Simulation summary

Hf4NbN5 [I4/m], (001) face, 4.5 Å film by HSE → calculated bandgap 0.00 eV
Cr3Mn4 [I4/mmm] by HSE → calculated bandgap 0.00 eV
SrPt2InSb [P21/m], (010) surface, 9.0 Å film by HISS+SOC → calculated bandgap 0.00 eV
NiRh7Pd2 [C2] by HSE (remark: doubtful: the cell isn't fully relaxed) → calculated bandgap 0.00 eV
La2PtAs2 [P63/mmc] by HSE → calculated bandgap 0.00 eV
TaSeTe [P3m1], 2D sheet, 2 layers by rVV10 → calculated bandgap 0.00 eV
SnGeSe2 [P21/c] by HSE → calculated bandgap 1.29 eV
Hg2Mg2BeSe3Te2 [Cm] by HSE → calculated bandgap 1.33 eV
ScAs, thin film exposing the (001) face, about 14 Å thick, with Y for the outermost Sc by HSE → calculated bandgap 0.00 eV
Ba2AgO4 [I4/mmm] by HSE → calculated bandgap 0.00 eV
Hf5CN4 [C2/m], (110) face, 9.1 Å film by r2SCAN+SOC → calculated bandgap 0.00 eV
In2PSb [Cm], (010) face, 4.4 Å film by HISS+SOC → calculated bandgap 2.22 eV